First-principles data

Formula  Symmetry  System  Theory  Result
NiCoO2  R-3m  -  r2SCAN+U  density 6.61 g/cm³; energy above competing phases 3 meV/atom
NiF3  R-3, #148  -  r2SCAN+U  density 4.48 g/cm³; energy above competing phases -94 meV/atom
HfTe2  P-3c1  -  r2SCAN+D4  density 7.21 g/cm³; energy above competing phases 17 meV/atom; states at Fermi level 0.09 per eV per atom
Zr7N8  Fmm2  -  r2SCAN  density 6.54 g/cm³; energy above competing phases 49 meV/atom; cohesive energy 7.05 eV/atom; states at Fermi level 0.23 per eV per atom
Al2InSb3  Cc, #9  -  r2SCAN+rVV10  density 4.80 g/cm³; energy above competing phases 1 meV/atom; cohesive energy 3.31 eV/atom
W2LaTlO8  P2, #3  -  r2SCAN  density 8.04 g/cm³; energy above competing phases 47 meV/atom; cohesive energy 6.25 eV/atom
BaMg3GeBiF  P-3m1, #164  -  r2SCAN+rVV10  density 4.80 g/cm³; cohesive energy 3.46 eV/atom
CuPS3  P42/mnm  no spin  r2SCAN  density 3.01 g/cm³; cohesive energy 3.52 eV/atom
Ca24Mg7PtO32  C2/m  -  PBE0  density 3.74 g/cm³
SnK2Cl4  Cc, #9  -  r2SCAN+rVV10  density 2.86 g/cm³; energy above competing phases 0 meV/atom; cohesive energy 3.36 eV/atom
AlZrRu2  Fm-3m, #225  -  r2SCAN  density 8.69 g/cm³; energy above competing phases 3 meV/atom; cohesive energy 6.21 eV/atom; states at Fermi level 0.82 per eV per atom
InLa4NaGe2Te3  P3m1, #156  -  r2SCAN  density 5.38 g/cm³; cohesive energy 4.30 eV/atom
RbInAsTe  Cmcm  -  r2SCAN+rVV10  density 4.46 g/cm³; energy above competing phases 126 meV/atom; cohesive energy 2.88 eV/atom
GaPt2Fe3  Immm, #71  -  r2SCAN  density 12.77 g/cm³; energy above competing phases 40 meV/atom; cohesive energy 5.03 eV/atom; states at Fermi level 0.50 per eV per atom
Mn3As2O8  P4332, #212  -  r2SCAN+U  density 4.77 g/cm³; energy above competing phases 18 meV/atom
Al4Au5Ir9Mn8  Cmmm, #65  -  r2SCAN  density 14.28 g/cm³; energy above competing phases 44 meV/atom; cohesive energy 5.23 eV/atom; states at Fermi level 0.33 per eV per atom